Relaxed structures from a DFT study of these cases:
- W on Ga's site with added H near the interface of amorphous SiO2 on amorphous InGaZnO4
- W on Ga's site near the interface of amorphous SiO2 on amorphous InGaZnO4

They can include metastable forms and reference structures, such as a clean host or a free molecule. Learned potentials proposed many of the starting structures, and made any amorphous part.

A periodic cell (Ga19In20O150Si35WZn20, charge -1), relaxed in r2SCAN:
245
Lattice="11 0 0 0 11 0 0 0 26.3236" pbc="T T T"
O 4.756 10.342 0.02
O 7.614 10.002 0.148
Si 9.305 10.085 0.11
O 9.767 0.561 0.411
O 6.728 1.919 0.396
O 1.531 7.509 0.501
Zn 8.85 2.158 0.621
O 4.624 3.754 0.568
Zn 0.457 5.8 0.593
Ga 6.278 0.185 0.728
O 2.13 2.532 0.718
O 2.113 10.472 0.799
In 5.387 5.829 0.945
O 9.562 6.038 1.017
O 6.646 7.493 1.153
O 9.974 9.044 1.185
Ga 0.898 8.723 1.923
Zn 3.001 3.902 1.978
In 8.629 7.558 1.967
In 1.906 1.025 2.201
O 9.058 3.266 2.175
O 1.079 4.761 2.194
O 6.072 10.797 2.487
O 4.3 5.418 2.691
Zn 4.642 9.375 2.703
O 2.698 8.46 2.826
Ga 10.703 3.639 2.867
O 10.948 7.49 3.109
O 0.736 10.264 3.138
O 6.026 2.881 3.162
O 0.458 2.04 3.329
O 3.53 10.935 3.318
O 3.155 2.547 3.426
Zn 7.883 2.52 3.488
Zn 3.668 7.008 3.748
O 8.165 8.552 3.737
Ga 5.588 4.55 3.788
O 7.054 5.672 3.921
Zn 0.821 5.929 3.911
Zn 7.426 10.307 3.859
In 5.056 1.23 3.988
Ga 2.26 9.851 4.138
O 8.572 0.847 4.223
O 5.143 8.229 4.26
O 10.396 4.55 4.516
In 10.649 0.629 4.664
In 9.975 8.196 4.839
Zn 6.841 7.418 4.915
O 2.43 6.16 4.961
Ga 2.571 2.238 5.156
O 6.191 10.919 5.287
O 1.76 0.592 5.386
In 8.438 4.963 5.391
O 4.805 4.614 5.459
O 7.318 3.175 5.599
O 2.661 9.031 5.704
O 10.58 9.873 5.809
O 4.275 1.909 5.902
O 8.618 6.977 5.95
Zn 5.056 9.332 5.941
O 0.212 7.02 6.154
In 7.907 1.22 6.347
O 10.092 1.881 6.322
O 1.894 3.572 6.295
Zn 10.887 3.667 6.333
Ga 3.193 4.998 6.294
Ga 1.931 7.536 6.516
Ga 5.685 3.533 6.734
O 6.204 7.951 6.969
In 2.007 10.511 7.227
O 9.463 4.764 7.346
O 3.084 6.416 7.457
Ga 9.998 6.648 7.542
O 4.28 10.172 7.541
Ga 4.556 0.997 7.615
O 6.174 1.861 7.636
O 8.141 10.532 7.566
O 6.605 4.916 7.719
Zn 10.022 9.867 7.673
O 4.032 3.915 7.895
Ga 7.52 8.823 7.911
O 2.807 1.257 8.239
O 1.641 8.628 8.19
Zn 10.388 1.67 8.32
Ga 2.42 3.04 8.422
Zn 5.641 6.601 8.363
O 9.223 8.151 8.384
O 0.355 0.015 8.461
O 8.52 2.187 8.555
Ga 7.997 4.016 8.609
O 0.586 3.242 8.749
O 0.352 6.172 8.829
In 2.302 6.933 9.402
Ga 6.908 1.407 9.47
O 4.366 7.623 9.579
O 6.838 9.054 9.645
In 4.761 9.617 9.614
O 5.133 0.691 9.709
Ga 10.786 4.65 9.659
Zn 4.873 4.095 9.794
Zn 0.981 9.62 9.908
O 6.656 3.272 9.953
O 8.947 4.871 9.995
O 3.18 3.026 10.227
O 6.289 6.112 10.48
O 3.486 5.532 10.596
O 2.89 10.091 10.704
O 10.352 10.259 10.796
In 3.178 1.101 10.873
In 8.463 9.417 10.86
O 7.757 0.649 11.05
O 1.399 8.002 11.082
Ga 7.934 5.869 11.237
O 0.596 4.92 11.313
Ga 4.756 6.696 11.338
O 9.825 2.543 11.385
Ga 10.588 0.88 11.649
Zn 2.429 4.197 11.551
O 9.03 7.295 11.677
In 7.805 2.811 11.751
O 1.29 1.555 11.887
O 5.768 2.493 12.347
In 0.236 6.825 12.306
O 4.645 8.394 12.271
Zn 10.752 3.753 12.619
O 7.601 4.716 12.65
In 2.572 8.969 12.718
O 3.638 1.072 12.991
O 7.735 9.371 12.966
O 4.56 5.654 13.113
Zn 7.991 0.334 13.168
O 9.973 0.1 13.294
O 2.151 6.785 13.411
O 5.942 0.051 13.5
Si 5.116 1.519 13.482
O 2.449 4.085 13.48
O 10.269 5.47 13.615
Zn 8.773 7.837 13.59
O 10.621 8.443 13.64
W 5.828 9.137 13.622
O 8.205 2.115 13.937
In 5.939 4.163 13.89
Si 3.085 5.547 13.9
O 1.387 10.384 13.88
In 1.833 1.724 13.956
Si 10.837 9.977 14.115
O 10.872 2.642 14.179
O 6.477 7.647 14.501
O 4.008 9.311 14.487
O 5.167 2.42 14.79
Si 9.435 2.52 14.93
Si 9.778 5.408 15.139
O 8.646 6.641 15.289
O 9.076 4.011 15.501
O 3.411 5.635 15.493
O 6.399 5.182 15.573
O 10.235 10.029 15.634
Si 7.024 6.605 15.68
O 2.179 1.936 15.917
O 10.997 5.692 16.137
Si 4.065 9.734 16.087
O 9.629 1.54 16.198
O 5.307 10.745 16.267
Si 9.425 0.001 16.636
O 2.731 10.452 16.627
O 7.829 10.728 16.567
Si 3.564 5.121 17.017
O 4.364 8.45 17
O 4.368 3.744 17.068
O 6.732 7.285 17.105
Si 2.479 0.991 17.154
Si 6.46 0.24 17.272
O 6.318 1.841 17.438
O 2.066 4.964 17.638
Si 0.544 5.507 17.635
Si 5.302 7.476 17.877
O 3.782 1.43 18.038
Si 4.946 2.551 17.961
O 4.434 6.125 17.964
O 9.948 10.747 18.138
O 1.252 1 18.206
O 0.507 6.997 18.278
O 10.565 4.528 18.478
O 6.349 10.572 18.742
Si 10.908 0.714 19.019
O 10.039 2.056 19.276
O 5.733 8.087 19.318
O 5.332 3.125 19.43
O 2.548 8.088 19.6
Si 1.092 7.38 19.722
Si 10.317 3.562 19.756
Si 5.812 9.614 19.913
O 4.28 9.94 20.334
O 0.276 0.031 20.427
O 3.099 4.056 20.426
O 0.106 8.405 20.488
O 1.262 6.024 20.571
O 0.64 3.501 20.674
Si 4.676 3.873 20.684
O 9.089 4.103 20.681
O 5.263 5.373 20.877
Si 3.276 8.801 20.871
Si 1.74 4.581 21.096
Si 0.562 9.729 21.322
O 6.682 9.787 21.251
O 4.01 7.642 21.742
O 2.126 9.553 21.717
O 4.915 3.017 22.03
Si 4.999 6.41 22.091
Si 8.79 3.973 22.271
O 6.452 6.987 22.439
O 7.498 3.044 22.516
O 1.899 4.729 22.686
O 10.774 9.856 22.699
O 8.872 8.058 22.835
Si 6.711 10.371 22.787
O 6.033 0.84 22.857
Si 6.071 2.439 23
O 10.123 3.429 22.999
O 8.513 5.429 22.968
O 8.291 10.617 23.105
Si 7.837 6.891 23.228
O 4.355 5.56 23.334
Si 9.397 9.49 23.42
O 6.05 9.365 23.833
Si 2.894 5.082 23.901
O 5.749 2.893 24.519
Si 10.546 3.453 24.575
O 2.341 6.39 24.692
O 0.723 2.369 24.796
O 2.943 3.725 24.79
O 7.581 6.927 24.833
O 9.687 9.425 24.994
O 2.978 0.953 25.101
O 2.824 9.116 25.063
O 10.89 4.945 25.158
O 9.119 3.179 25.332
Si 2.225 2.389 25.429
In 8.695 5.278 25.682
Si 2.736 7.606 25.701
In 6.175 8.474 25.656
Si 3.151 10.508 25.884
Si 5.931 3.227 26.097
O 4.288 7.296 26.173
O 6.849 4.574 26.299

A periodic cell (Ga19In20O150Si35WZn20, charge +1), relaxed in r2SCAN:
245
Lattice="11 0 0 0 11 0 0 0 26.3236" pbc="T T T"
O 6.879 4.573 0.016
Si 9.335 10.115 0.11
O 4.74 10.314 0.096
O 7.641 9.999 0.177
O 6.726 1.921 0.425
O 9.779 0.585 0.457
O 1.557 7.508 0.519
Zn 8.85 2.177 0.616
O 4.639 3.785 0.586
Zn 0.473 5.813 0.551
Ga 6.289 0.182 0.723
O 2.153 2.528 0.727
O 2.086 10.441 0.826
In 5.407 5.832 0.932
O 9.575 6.063 0.989
O 6.641 7.507 1.169
O 10.015 9.073 1.183
In 8.645 7.596 1.893
Ga 0.926 8.772 1.882
Zn 3.016 3.909 1.965
In 1.917 1.042 2.198
O 9.071 3.313 2.154
O 1.101 4.789 2.172
O 6.072 10.812 2.49
O 4.317 5.452 2.689
Zn 4.637 9.409 2.666
Ga 10.718 3.675 2.833
O 2.743 8.494 2.814
O 6.004 2.888 3.149
O 10.986 7.547 3.105
O 0.74 10.279 3.166
O 0.469 2.074 3.298
O 3.534 10.966 3.336
O 3.15 2.573 3.436
Zn 7.878 2.597 3.451
Zn 3.677 7.031 3.742
O 8.167 8.576 3.653
Ga 5.587 4.559 3.772
Zn 7.481 10.348 3.802
O 7.052 5.675 3.885
Zn 0.845 5.975 3.858
In 5.075 1.236 4.001
Ga 2.277 9.861 4.131
O 8.576 0.918 4.166
O 5.15 8.261 4.258
O 10.409 4.613 4.466
In 10.657 0.663 4.611
Zn 6.856 7.443 4.829
In 9.963 8.252 4.794
O 2.435 6.183 4.953
Ga 2.567 2.235 5.159
O 6.268 10.927 5.266
O 1.728 0.599 5.41
In 8.45 5.004 5.371
O 7.37 3.216 5.503
O 4.822 4.631 5.451
O 2.557 9.049 5.706
O 10.154 10.008 5.788
O 4.256 1.889 5.888
O 8.588 7.014 5.862
Zn 5.126 9.366 5.912
O 0.184 7.107 6.12
O 10.174 1.958 6.235
In 7.989 1.264 6.279
O 1.931 3.601 6.3
Zn 10.929 3.756 6.253
Ga 3.213 5.032 6.277
Ga 1.905 7.545 6.526
Ga 5.739 3.566 6.702
O 6.194 7.981 6.995
O 9.529 4.823 7.28
In 2.043 10.55 7.261
O 4.248 10.201 7.439
O 6.229 1.9 7.489
O 3.02 6.41 7.474
Ga 9.984 6.704 7.5
Ga 4.598 1.03 7.623
O 6.698 4.916 7.655
Zn 9.932 9.997 7.718
O 7.938 10.704 7.814
O 4.117 3.955 7.908
Ga 7.487 8.863 7.954
Zn 10.53 1.794 8.236
O 1.611 8.669 8.189
O 2.826 1.336 8.261
O 9.21 8.236 8.255
O 0.347 0.066 8.427
O 8.643 2.199 8.374
Ga 2.486 3.143 8.424
Zn 5.645 6.55 8.357
Ga 8.032 3.96 8.589
O 0.662 3.355 8.792
O 0.307 6.291 8.83
Ga 7.106 1.163 9.204
In 2.252 7.037 9.434
O 5.21 0.642 9.504
In 4.765 9.581 9.485
O 4.375 7.57 9.594
Ga 10.776 4.766 9.653
O 6.792 8.908 9.665
O 6.795 3.042 9.845
Zn 5.061 3.869 9.813
O 8.924 4.933 9.911
Zn 0.854 9.611 9.902
O 3.264 3.107 10.251
O 6.079 5.656 10.365
O 2.881 10.141 10.446
In 3.078 1.136 10.74
O 3.132 5.679 10.739
O 10.21 10.203 10.742
O 7.704 0.483 10.872
In 8.284 9.411 11.03
Ga 7.78 5.721 11.197
O 1.393 8.117 11.176
Ga 4.682 6.453 11.304
O 9.691 2.458 11.361
O 0.468 4.939 11.363
Ga 10.464 0.806 11.645
Zn 2.294 4.161 11.565
In 7.669 2.473 11.727
O 8.585 7.305 11.671
O 1.19 1.472 11.774
O 5.537 7.934 12.135
O 5.661 2.364 12.273
In 0.467 6.818 12.507
In 2.766 9.264 12.545
Zn 10.389 3.828 12.552
O 7.618 4.479 12.562
O 3.484 1.068 12.883
O 4.581 5.442 13.068
O 7.494 9.36 13.204
O 9.849 10.992 13.287
Si 4.968 1.433 13.418
O 2.404 3.997 13.496
O 2.29 6.718 13.487
O 5.686 10.922 13.503
O 10.182 5.538 13.62
Zn 8.629 7.735 13.574
O 10.484 8.38 13.605
W 5.516 8.997 13.577
O 1.337 10.325 13.776
Zn 7.893 0.128 13.878
In 1.735 1.8 13.884
In 6.005 4.021 13.914
Si 3.139 5.417 13.925
O 8.109 2.01 14.059
O 10.762 2.643 14.057
Si 10.808 9.903 14.072
O 5.101 2.315 14.732
O 6.258 7.62 14.662
Si 9.408 2.508 14.943
O 4.138 9.033 14.883
Si 9.71 5.433 15.161
O 8.541 6.632 15.293
O 9.042 4.003 15.475
O 3.506 5.517 15.502
O 6.4 5.088 15.572
O 10.285 10.009 15.624
Si 6.914 6.557 15.721
O 2.16 1.817 15.849
O 9.726 1.536 16.19
O 10.936 5.702 16.15
Si 4.097 9.638 16.401
O 5.369 10.628 16.355
O 7.882 10.774 16.458
Si 9.499 10.997 16.63
O 2.727 10.387 16.735
Si 3.587 5.038 17.045
O 4.394 3.662 17.094
Si 2.452 0.96 17.15
O 6.703 7.151 17.199
Si 6.535 0.161 17.325
O 4.385 8.475 17.441
O 6.327 1.748 17.523
O 2.053 4.907 17.583
Si 0.544 5.489 17.632
O 3.76 1.38 18.04
Si 4.946 2.477 18.014
O 4.427 6.028 18.037
Si 5.346 7.35 18.077
O 9.94 10.746 18.149
O 1.211 1.039 18.182
O 0.558 6.973 18.283
O 10.567 4.515 18.484
O 6.526 10.395 18.747
Si 10.895 0.729 19.034
O 10.007 2.057 19.3
O 5.317 3.065 19.478
O 5.885 7.926 19.501
O 2.591 8.029 19.636
Si 1.119 7.356 19.738
Si 10.313 3.564 19.772
Si 5.925 9.506 19.962
O 4.376 9.861 20.298
O 0.289 0.04 20.428
O 3.097 4.053 20.438
O 0.148 8.411 20.482
O 1.238 6.003 20.6
O 0.639 3.479 20.686
Si 4.668 3.852 20.713
O 9.099 4.134 20.702
O 5.271 5.349 20.907
Si 3.323 8.783 20.875
Si 1.734 4.564 21.113
Si 0.605 9.736 21.312
O 6.749 9.782 21.308
O 2.18 9.59 21.683
O 4.024 7.635 21.793
O 4.897 3.009 22.072
Si 5.014 6.397 22.115
Si 8.8 3.988 22.288
O 7.493 3.083 22.532
O 6.468 6.975 22.473
O 1.91 4.707 22.706
O 10.82 9.845 22.698
Si 6.757 10.393 22.825
O 6.069 0.855 22.89
O 8.891 8.072 22.869
Si 6.079 2.453 23.02
O 10.132 3.42 23.005
O 8.547 5.435 23.036
O 8.334 10.64 23.152
Si 7.857 6.904 23.252
O 4.373 5.549 23.366
Si 9.443 9.505 23.427
Si 2.912 5.056 23.911
O 6.073 9.4 23.877
O 5.764 2.905 24.546
Si 10.557 3.434 24.575
O 2.354 6.351 24.733
O 0.728 2.348 24.816
O 2.962 3.697 24.803
O 7.594 6.943 24.864
O 9.738 9.457 25.007
O 2.982 0.926 25.141
O 2.833 9.099 25.08
O 10.902 4.925 25.168
O 9.122 3.174 25.328
Si 2.233 2.372 25.434
In 8.712 5.27 25.651
Si 2.755 7.586 25.707
In 6.193 8.469 25.657
Si 3.145 10.482 25.911
Si 5.945 3.237 26.115
O 4.31 7.295 26.183

A periodic cell (Ga19In20O150Si35WZn20, charge +1), relaxed in r2SCAN:
245
Lattice="11 0 0 0 11 0 0 0 26.3236" pbc="T T T"
Si 9.322 10.118 0.104
O 4.763 10.327 0.053
O 7.63 10 0.181
O 6.728 1.926 0.429
O 9.768 0.587 0.451
O 1.554 7.516 0.52
Zn 8.852 2.188 0.611
O 4.646 3.784 0.579
Zn 0.461 5.819 0.562
Ga 6.287 0.187 0.736
O 2.167 2.544 0.728
O 2.117 10.461 0.829
In 5.403 5.832 0.924
O 9.558 6.069 0.977
O 6.632 7.51 1.152
O 10.01 9.073 1.17
In 8.628 7.605 1.878
Ga 0.923 8.761 1.894
Zn 3.016 3.911 1.978
In 1.925 1.046 2.201
O 9.062 3.31 2.163
O 1.087 4.783 2.18
O 6.064 10.803 2.501
O 4.318 5.444 2.692
Zn 4.642 9.397 2.712
Ga 10.711 3.664 2.844
O 2.747 8.486 2.83
O 10.983 7.531 3.101
O 5.997 2.875 3.172
O 0.739 10.268 3.163
O 0.456 2.057 3.297
O 3.143 2.566 3.448
Zn 7.867 2.575 3.447
O 3.534 10.961 3.355
O 8.158 8.565 3.654
Ga 5.572 4.547 3.793
Zn 3.678 7.02 3.762
Zn 7.473 10.336 3.822
O 7.038 5.659 3.91
Zn 0.837 5.959 3.871
In 5.07 1.226 4.03
Ga 2.269 9.86 4.141
O 8.56 0.913 4.181
O 5.15 8.249 4.301
O 10.402 4.588 4.487
In 10.641 0.658 4.621
In 9.957 8.233 4.787
Zn 6.862 7.432 4.854
O 2.425 6.169 4.96
Ga 2.56 2.218 5.173
O 6.265 10.917 5.293
O 1.71 0.585 5.416
In 8.443 4.976 5.375
O 4.798 4.602 5.468
O 7.334 3.205 5.561
O 2.573 9.047 5.716
O 10.153 9.988 5.778
O 4.242 1.859 5.918
O 8.595 6.989 5.864
Zn 5.13 9.353 5.971
O 0.185 7.114 6.129
In 7.958 1.249 6.309
O 10.135 1.927 6.267
O 1.905 3.579 6.292
Zn 10.909 3.721 6.289
Ga 3.186 5.001 6.293
Ga 1.911 7.54 6.524
Ga 5.707 3.557 6.745
O 6.229 7.992 7.036
O 9.502 4.813 7.3
In 2.041 10.529 7.268
O 6.197 1.884 7.55
O 3.035 6.407 7.461
Ga 9.977 6.695 7.5
O 4.261 10.17 7.516
Ga 4.578 0.998 7.666
O 6.639 4.929 7.71
Zn 9.934 9.967 7.7
O 7.95 10.7 7.846
O 4.07 3.936 7.925
Ga 7.486 8.878 8.033
O 1.631 8.657 8.21
O 2.809 1.282 8.284
Zn 10.477 1.746 8.273
O 9.212 8.22 8.282
O 0.333 0.033 8.444
O 8.604 2.226 8.424
Zn 5.653 6.581 8.377
Ga 2.475 3.08 8.473
Ga 7.996 3.991 8.623
O 0.643 3.305 8.778
O 0.323 6.245 8.804
Ga 7.062 1.233 9.259
In 2.276 6.978 9.409
O 5.175 0.649 9.592
Ga 10.771 4.723 9.624
O 4.38 7.59 9.564
In 4.767 9.589 9.625
O 6.825 8.919 9.772
O 6.739 3.128 9.893
Zn 4.994 4.002 9.867
O 8.934 4.933 9.935
Zn 0.908 9.615 9.922
O 3.255 3.043 10.275
O 6.153 5.861 10.493
O 3.298 5.599 10.644
O 2.898 10.079 10.683
O 10.302 10.232 10.838
O 7.73 0.548 10.88
In 3.153 1.09 10.861
O 1.359 8.029 11.108
In 8.361 9.493 11.057
Ga 7.859 5.771 11.246
O 0.501 4.916 11.322
Ga 4.678 6.625 11.345
O 9.742 2.468 11.384
Zn 2.337 4.182 11.543
Ga 10.546 0.843 11.721
O 8.843 7.286 11.702
In 7.713 2.533 11.754
O 1.261 1.534 11.862
O 5.687 2.426 12.298
O 4.613 8.338 12.253
In 0.267 6.808 12.356
Zn 10.508 3.791 12.572
O 7.632 4.529 12.597
In 2.575 8.969 12.712
O 3.59 1.01 12.983
O 4.558 5.576 13.089
O 7.777 9.395 13.215
O 9.941 0.062 13.369
O 2.173 6.756 13.407
O 5.93 0.001 13.464
Si 5.074 1.45 13.454
O 2.433 4.049 13.474
O 10.203 5.503 13.629
Zn 8.767 7.734 13.617
W 5.839 9.074 13.582
O 10.595 8.404 13.654
O 1.387 10.33 13.836
In 1.826 1.834 13.927
In 5.961 4.088 13.871
Si 3.092 5.503 13.897
Zn 8.002 0.19 13.993
O 8.183 2.081 14.063
O 10.835 2.684 14.118
Si 10.854 9.932 14.137
O 6.422 7.549 14.437
O 4.034 9.279 14.457
O 5.163 2.352 14.758
Si 9.466 2.544 14.977
Si 9.773 5.426 15.179
O 8.613 6.632 15.327
O 6.405 5.115 15.549
O 3.42 5.598 15.482
O 9.099 4.02 15.556
Si 6.982 6.556 15.666
O 10.292 10.006 15.677
O 2.126 1.946 15.902
O 0.01 5.731 16.137
Si 4.063 9.715 16.065
O 9.755 1.544 16.212
O 5.349 10.681 16.229
O 7.871 10.822 16.403
O 2.735 10.467 16.549
Si 9.491 0.015 16.654
Si 3.555 5.09 17.014
O 4.317 8.437 16.995
Si 2.453 0.984 17.122
O 4.37 3.72 17.055
O 6.673 7.274 17.059
Si 6.487 0.224 17.225
O 6.302 1.811 17.423
O 2.055 4.929 17.622
Si 0.553 5.525 17.642
Si 5.263 7.464 17.869
O 3.762 1.407 18.005
Si 4.931 2.526 17.959
O 4.41 6.106 17.959
O 1.224 0.937 18.172
O 9.884 10.765 18.184
O 0.56 7.016 18.274
O 10.549 4.571 18.482
O 6.468 10.503 18.669
Si 10.895 0.727 19.038
O 10.053 2.09 19.268
O 5.739 8.072 19.295
O 5.321 3.095 19.428
O 2.599 8.117 19.582
Si 1.148 7.403 19.717
Si 10.315 3.598 19.759
Si 5.866 9.604 19.871
O 4.338 9.973 20.275
O 0.265 0.06 20.449
O 3.103 4.027 20.436
O 0.162 8.428 20.482
O 1.328 6.049 20.567
O 0.637 3.538 20.673
Si 4.683 3.866 20.681
O 9.091 4.131 20.699
Si 3.329 8.847 20.842
O 5.25 5.379 20.857
Si 1.757 4.594 21.097
O 6.718 9.787 21.221
Si 0.605 9.752 21.321
O 4.058 7.691 21.727
O 2.182 9.614 21.682
O 4.943 3.034 22.04
Si 5.012 6.428 22.067
Si 8.811 3.983 22.289
O 6.482 6.972 22.416
O 7.524 3.055 22.543
O 1.908 4.735 22.692
O 10.829 9.837 22.712
O 6.064 0.844 22.843
Si 6.749 10.379 22.756
O 8.9 8.057 22.852
Si 6.094 2.441 23.002
O 10.152 3.434 23.003
O 8.537 5.427 23.038
O 8.33 10.624 23.065
Si 7.849 6.904 23.231
O 4.362 5.594 23.324
Si 9.432 9.5 23.405
O 6.092 9.378 23.819
Si 2.913 5.086 23.894
O 5.765 2.878 24.532
Si 10.569 3.452 24.575
O 2.353 6.375 24.721
O 0.743 2.37 24.82
O 2.972 3.726 24.789
O 7.569 6.95 24.839
O 9.695 9.469 24.99
O 2.994 0.949 25.135
O 2.832 9.116 25.08
O 10.906 4.945 25.165
O 9.134 3.185 25.326
Si 2.251 2.397 25.432
In 8.707 5.284 25.629
In 6.179 8.488 25.633
Si 2.752 7.603 25.706
Si 3.158 10.502 25.902
Si 5.947 3.234 26.099
O 4.306 7.304 26.178
O 6.875 4.577 26.308

A periodic cell (Ga19In20O150Si35WZn20, charge +1), relaxed in r2SCAN:
245
Lattice="11 0 0 0 11 0 0 0 26.3236" pbc="T T T"
O 4.78 10.311 0.033
Si 9.335 10.1 0.108
O 7.643 9.984 0.177
O 6.741 1.909 0.415
O 9.783 0.567 0.465
O 1.563 7.496 0.513
Zn 8.862 2.17 0.604
O 4.659 3.764 0.568
Zn 0.465 5.798 0.577
Ga 6.299 0.172 0.726
O 2.175 2.525 0.719
O 2.135 10.447 0.81
In 5.415 5.816 0.915
O 9.559 6.042 0.983
O 6.641 7.497 1.151
O 10.018 9.045 1.168
In 8.635 7.586 1.882
Ga 0.933 8.73 1.894
Zn 3.023 3.892 1.965
In 1.92 1.02 2.188
O 9.072 3.26 2.18
O 1.086 4.752 2.19
O 6.069 10.784 2.489
O 4.329 5.421 2.679
Zn 4.642 9.376 2.702
O 2.752 8.461 2.825
Ga 10.716 3.63 2.86
O 10.994 7.491 3.091
O 0.753 10.252 3.134
O 6.023 2.852 3.169
O 0.479 2.034 3.327
O 3.533 10.939 3.334
O 3.161 2.549 3.432
Zn 7.883 2.511 3.461
O 8.18 8.55 3.667
Ga 5.58 4.522 3.782
Zn 3.688 6.997 3.753
Zn 7.444 10.3 3.835
O 7.047 5.633 3.909
Zn 0.837 5.92 3.891
In 5.061 1.211 4.004
Ga 2.27 9.842 4.136
O 8.573 0.849 4.213
O 5.165 8.224 4.283
O 10.398 4.54 4.508
In 10.654 0.623 4.638
In 9.979 8.184 4.785
O 2.441 6.142 4.95
Zn 6.866 7.406 4.859
Ga 2.563 2.213 5.152
O 6.222 10.902 5.28
O 1.744 0.57 5.394
In 8.438 4.946 5.373
O 4.8 4.588 5.454
O 7.323 3.169 5.584
O 2.62 9.017 5.702
O 10.466 9.881 5.775
O 4.259 1.876 5.9
O 8.604 6.965 5.86
Zn 5.104 9.32 5.963
O 0.204 7.022 6.113
In 7.931 1.221 6.335
O 10.114 1.867 6.304
O 1.894 3.558 6.287
Zn 10.888 3.66 6.325
Ga 3.192 4.981 6.29
Ga 1.919 7.517 6.509
Ga 5.687 3.526 6.732
O 6.225 7.956 7.019
In 1.996 10.49 7.237
O 9.47 4.779 7.309
O 3.059 6.396 7.45
Ga 10.005 6.642 7.502
O 4.263 10.151 7.523
Ga 4.532 0.981 7.627
O 6.164 1.845 7.587
O 8.095 10.566 7.631
O 6.609 4.911 7.703
Zn 9.987 9.873 7.654
O 4.032 3.895 7.896
Ga 7.522 8.834 7.974
O 2.768 1.246 8.217
O 1.615 8.619 8.184
Zn 10.389 1.668 8.319
O 9.231 8.14 8.3
Ga 2.414 3.031 8.417
Zn 5.679 6.591 8.397
O 8.527 2.216 8.471
O 0.322 10.99 8.471
Ga 7.982 4.015 8.62
O 0.58 3.248 8.738
O 0.363 6.173 8.787
Ga 6.904 1.391 9.363
In 2.298 6.945 9.393
O 5.087 0.685 9.635
Ga 10.778 4.672 9.628
O 4.368 7.61 9.572
In 4.757 9.606 9.614
O 6.837 9.007 9.707
Zn 4.876 4.046 9.818
O 6.661 3.233 9.93
Zn 0.901 9.604 9.923
O 8.948 4.907 9.952
O 3.16 3.007 10.224
O 6.255 6.032 10.471
O 3.44 5.521 10.574
O 2.874 10.069 10.69
O 7.683 0.62 10.879
In 3.132 1.079 10.873
O 10.296 10.244 10.869
In 8.34 9.565 11.02
O 1.369 7.998 11.073
O 0.542 4.915 11.305
Ga 7.911 5.81 11.251
Ga 4.734 6.651 11.332
O 9.762 2.48 11.405
Zn 2.374 4.189 11.528
O 8.933 7.299 11.705
Ga 10.555 0.849 11.754
In 7.742 2.603 11.789
O 1.261 1.538 11.896
O 4.619 8.356 12.247
O 5.709 2.451 12.315
In 0.22 6.824 12.315
Zn 10.602 3.78 12.585
O 7.62 4.584 12.607
In 2.57 8.95 12.706
O 3.608 1.028 12.982
O 4.564 5.609 13.076
O 7.783 9.426 13.171
O 9.955 0.074 13.403
O 2.165 6.76 13.371
O 5.944 0.024 13.482
Si 5.088 1.472 13.461
O 2.455 4.059 13.456
O 10.237 5.489 13.621
Zn 8.779 7.786 13.611
W 5.843 9.099 13.569
O 10.62 8.413 13.672
O 1.407 10.334 13.84
In 1.849 1.826 13.947
In 5.947 4.118 13.873
Si 3.094 5.522 13.879
Zn 8.014 0.206 14.003
O 8.204 2.101 14.063
O 10.862 2.685 14.143
Si 10.876 9.939 14.157
O 6.453 7.574 14.408
O 4.044 9.288 14.451
O 5.162 2.375 14.765
Si 9.483 2.559 14.987
Si 9.792 5.438 15.166
O 8.633 6.646 15.302
O 6.411 5.145 15.544
O 3.425 5.609 15.464
O 9.114 4.037 15.558
Si 7.002 6.582 15.646
O 10.323 10.016 15.699
O 2.134 1.961 15.92
O 0.022 5.749 16.133
Si 4.072 9.723 16.061
O 9.758 1.556 16.223
O 5.362 10.683 16.227
O 7.886 10.825 16.395
O 2.747 10.479 16.545
Si 9.505 0.024 16.662
O 4.38 3.726 17.043
Si 3.571 5.1 16.998
O 6.69 7.31 17.033
O 4.319 8.444 16.989
Si 2.465 0.99 17.134
Si 6.501 0.229 17.22
O 6.316 1.817 17.411
O 2.072 4.944 17.611
Si 0.569 5.536 17.635
Si 4.947 2.535 17.949
O 4.438 6.111 17.936
Si 5.281 7.475 17.852
O 3.778 1.415 18.009
O 1.238 0.931 18.184
O 9.888 10.774 18.194
O 0.577 7.024 18.274
O 10.567 4.577 18.476
O 6.486 10.512 18.666
Si 10.904 0.731 19.048
O 10.066 2.097 19.267
O 5.758 8.077 19.28
O 5.344 3.109 19.413
O 2.621 8.12 19.58
Si 1.17 7.406 19.715
Si 10.331 3.606 19.754
Si 5.888 9.605 19.865
O 4.361 9.975 20.273
O 3.121 4.021 20.425
O 0.269 0.064 20.46
O 0.184 8.43 20.481
O 1.353 6.051 20.563
O 0.654 3.541 20.665
Si 4.701 3.868 20.671
O 9.111 4.141 20.696
Si 3.35 8.85 20.84
O 5.261 5.382 20.851
Si 1.778 4.592 21.089
O 6.742 9.779 21.214
Si 0.623 9.753 21.323
O 4.077 7.694 21.728
O 2.203 9.622 21.676
O 4.965 3.029 22.025
Si 5.027 6.427 22.065
Si 8.829 3.981 22.285
O 6.499 6.965 22.413
O 7.544 3.048 22.532
O 1.928 4.725 22.684
O 10.853 9.825 22.718
Si 6.771 10.372 22.749
O 6.085 0.837 22.83
O 8.918 8.05 22.852
Si 6.114 2.434 22.989
O 10.168 3.431 23
O 8.552 5.42 23.042
O 8.353 10.618 23.059
Si 7.864 6.899 23.232
O 4.378 5.587 23.319
Si 9.452 9.493 23.405
O 6.117 9.37 23.812
Si 2.93 5.075 23.889
O 5.783 2.87 24.519
Si 10.584 3.44 24.573
O 2.366 6.361 24.714
O 0.757 2.356 24.81
O 2.986 3.713 24.782
O 7.582 6.943 24.839
O 9.712 9.462 24.99
O 3.012 0.937 25.12
O 2.846 9.099 25.068
O 10.919 4.931 25.17
O 9.149 3.169 25.323
Si 2.265 2.382 25.423
In 8.719 5.272 25.622
In 6.189 8.477 25.63
Si 2.762 7.588 25.7
Si 3.174 10.488 25.886
Si 5.961 3.219 26.088
O 4.317 7.29 26.174
O 6.888 4.562 26.301
